Calculated properties

1. tetragonal ordered AgTa0.5Nb0.5O3 (P4/mmm), (201) face: r²SCAN surface energy γ 1.0 J m-2
2. rhombohedral Nb3ZrC4 (R-3m), (01-18) face: r2SCAN+rVV10 surface energy γ 1.9 J m-2
3. Pd2Si (P-62m), (30-32) surface: r²SCAN surface energy γ 1.5 J m-2
4. tetragonal GaCo5Sc2B2 (P4/mbm), (210) face: r²SCAN surface energy γ 2.6 J m-2
5. orthorhombic W3Ta (Immm), (110) face: r²SCAN surface energy γ 3.8 J m-2
6. tetragonal Sc11Ge10 (I4/mmm), (001) face: r²SCAN surface energy γ 1.2 J m-2
7. monoclinic Ta11Ca8SbO38 (P2), (001) face: r²SCAN surface energy γ 1.1 J m-2
8. CuAu-ordered GaAs0.5P0.5, (112) face: r²SCAN surface energy γ 0.8 J m-2
9. Be15CoO16 (Cm), (041) surface: r²SCAN (remark: may be polar) surface energy γ 1.4 J m-2
10. orthorhombic Lu2BaO4 (Pnma), (410) face: r²SCAN surface energy γ 1.2 J m-2
11. tetragonal Ir4Co (I4/m), (100) face: r²SCAN surface energy γ 3.1 J m-2
12. rhombohedral Sc16O15 (R-3m), (10-11) face: r2SCAN+rVV10 surface energy γ 1.6 J m-2